- US2O9 (P-1): HSE06 high-frequency dielectric constant 2.62, refractive index n 1.62, n_max − n_min 0.049, reflectivity below the band gap 0.056, electronic contribution to the polarizability 14.4 Å³ per formula unit